Task: estimate the SevenNet-0+D3(BJ) (machine-learned potential) result for trigonal Ga8Se7S (P3m1, #156) (under biaxial strain of -3.6% in the (0001) plane).
Answer: volume 23.0 Å³/atom